Computed values

| Formula | Symmetry | Case | Functional | Remark | Result |
|---|---|---|---|---|---|
| NZr | Fm-3m | point defect Co_{N} | optB86b-vdW on r²SCAN geometries | not checked against measurements | dissolution energy of Co with bulk Co and N2 as reference states 5.16 eV |
| 2H-AlN | - | point defect Mg_{Al}, q = -1, defect density 1×10²⁰ cm⁻³, RTA at 300 K, without phonon-carrier scattering | HSE06 (partly with r²SCAN force constants) + T-matrix and Boltzmann transport | the same calculation in r2SCAN missed its lab check on dopants that give free carriers; the defect's scattering is probably a little low | frequency below which phonons carry 50% of the heat 4.5 THz; cutoff phonon mean free path for 50% accumulation of κ_lat 390 nm |
| AlB2-type B2Ta | - | r2SCAN-relaxed structure | r²SCAN with spin–orbit coupling | - | (ρ₀λ)_a, constant mean free path 6.11 ×10⁻¹⁶ Ω m²; (ρ₀λ)_c, constant mean free path 5.62 ×10⁻¹⁶ Ω m²; resistivity-mean free path product ρλ in the constant-λ approximation (from the orientationally averaged conductivity) 5.94 ×10⁻¹⁶ Ω m² |
| SiCl2OH adsorbed on the Si-terminated (10-11) surface of hexagonal MoSi2 | - | - | optB88-vdW//rev-vdW-DF2 | the same calculation in rev-vdW-DF2 missed its lab check | E_f (vs. H2O(g), SiH4(g), HCl(g), H2(g)) -3.68 eV |
| the reaction Al(N(CH3)2)2I* → Al(N(CH3)2)I* + N(CH3)2* on Al-terminated γ-TiAl(110) | - | - | optB88-vdW//rev-vdW-DF2 | this method puts whole depositions too far uphill | reaction energy relative to isolated adsorbed species, without coadsorbate interactions 0.08 eV |
| HfO2 in the polar orthorhombic Pca2_1 structure doped with Sn at 3.12% of cation sites and containing uncompensated O vacancies at 3.12% of O sites | - | σ = 0, Hf31SnO62 SQS (one configuration), monodomain, direction 1 = longest axis, direction 3 = +P defined from the fluorite structure | LDA | not checked against measurements | piezoelectric coefficient d33 -2.2 pm/V; piezoelectric coefficient d31 -1.7 pm/V; piezoelectric coefficient d32 -2.5 pm/V; piezoelectric coefficient d15 -1.8 pm/V; piezoelectric coefficient d24 7.0 pm/V; effective piezoelectric coefficient d33,f of a clamped film along c -3.58 pm/V |
| a-InGaZnO (In:Ga:Zn = 1:1:4) | - | O atom (bonded to 1 In, 1 Ga and 1 Zn; 3.09 Å from the defect) at an O vacancy (charge 0; the missing O was bonded to 1 Ga and 2 Zn; nearest metals Zn at 1.5 Å, Ga at 1.6 Å, Zn at 1.8 Å, Zn at 3.4 Å and In at 3.6 Å) | LAK on r²SCAN geometries | such values missed their lab check; a learned potential made the glass | ¹⁷O C_Q -3.84 MHz |
| the reaction NO* → N* + O* on Mo(111) | - | - | rev-vdW-DF2 | - | d_TS(N-O), breaking bond 1.64 angstrom; magnitude of the TS imaginary frequency with the slab atoms held fixed 464 cm-1; net Bader charge of the adsorbate at the transition state -1.57 e; ZPE(TS) − ZPE(reactant state) -0.03 eV |
| substrate-free ZrO2 film with a thickness of 2 cation layers, cut parallel to the (010) plane of the polar Pca21 crystal | - | polar c axis, coverage of 2 H2O per 27 Å² on each face | one-shot HSE06 on r²SCAN+rVV10 orbitals and geometries | this method missed its lab check; sensitive to the arrangement of H; the k-mesh can miss a band edge | average bulk-referenced IP of the two surfaces 7.76 eV |
| H-terminated Si(110) (one H per surface Si atom) | - | etch step (*Si)(*SiH)2SiH + CF2(g) → (*SiH)2SiH-CF2-*Si (CF2 inserting into the Si-Si back bond), periodic slab with a lateral area of 1.25 nm² | r²SCAN+rVV10 | - | Si-C distance at the transition state (a bond that the reaction forms, shorter of two) 2.10 Å; Si-C distance at the transition state (a bond that the reaction forms, longer of two) 2.51 Å; TS bond distance of the Si–Si bond cleaved in the reaction 2.51 angstrom |
| CuO(hfac)* → CuO* + hfac* on the Cu(111) surface | - | hfac: hexafluoroacetylacetonate | harmonic transition-state theory on optB88-vdW//rev-vdW-DF2 | the same calculation in rev-vdW-DF2 missed its lab check on barriers | 200 °C forward rate constant, log10(k/s⁻¹) 3.2; 300 °C forward rate constant, log10(k/s⁻¹) 4.9; 400 °C forward rate constant, log10(k/s⁻¹) 6.1; log₁₀(k_−1/s⁻¹), reverse step, per site with θ = 1 for each reacting adsorbate, T = 300 °C 12.1 |
| hydroxylated α-Al2O3(0001) termination with 15.3 μ-OH/nm² | - | Zr atom (bonded to 4 I, and to 3 O of the surface) of intact adsorbed ZrI4, adsorption density 0.73 nm⁻² | HSE06 ΔSCF on r²SCAN+rVV10 geometries | not checked against measurements; less sure for a transition metal in a compound | ΔBE(Zr 3d5/2) vs. gas-phase ZrI4 (reference Zr bonded to 4 I) -1.95 eV |
| scission of OSiO* into SiO* and O* on Si-terminated MnP-type RhSi(011) (cell axes ordered b < a < c) | - | - | harmonic transition-state theory on r²SCAN+rVV10//rev-vdW-DF2 | the same calculation in rev-vdW-DF2 missed its lab check on barriers | 200 °C forward rate constant, log10(k/s⁻¹) -3.1; 300 °C forward rate constant, log10(k/s⁻¹) -0.2; 400 °C forward rate constant, log10(k/s⁻¹) 1.8; log₁₀(k_−1/s⁻¹), reverse step, per site with θ = 1 for each reacting adsorbate, T = 300 °C 11.9 |
| amorphous SiO2 with 4.1 OH per nm² | - | tetraisopropoxohafnium adsorbed on a full inhibitor layer of (dimethylamino)trimethylsilane (bound by SiMe3(NMe2) + H* → SiC3H9* + C2H7N; 2.8 per nm²), less one molecule per cell,, 1.45 nm² cell | transition-state theory on ωB97M-V//r²SCAN+rVV10 | not checked against measurements; crowded by its periodic images; one patch of a glass that a learned potential made; the slab has a lower form; with estimated vibrations | Arrhenius E_des for intact molecular desorption at 250 °C 0.90 eV; 150 °C rate constant for desorption as the intact molecule, as log10(k/s⁻¹) 9.1; 250 °C rate constant for desorption as the intact molecule, as log10(k/s⁻¹) 11.2; 350 °C rate constant for desorption as the intact molecule, as log10(k/s⁻¹) 12.6 |
| bulk NiCl2 | R-3m | etch reaction NiCl2(s) + 2 CH3SH(g) → Ni(SCH3)2(g) + 2 HCl(g) | r²SCAN+rVV10 | another spin state is close in energy | ΔE_rxn per atom removed (overall reaction) 3.37 eV |
| CF3COOH on the bare cobalt (0001) surface | - | associative (non-dissociative) adsorption at 1.19 nm⁻² | r²SCAN+rVV10 | this method missed its lab check | ΔE_ads (negative means binding) -1.00 eV |